Calculated properties

crystal & symmetry & system & method & electron affinity χ [eV] \\
\hline
alpha-lithium magnesium nitride (110) & #216 & 7.0 Å slab & PBEsol & 2.78 \\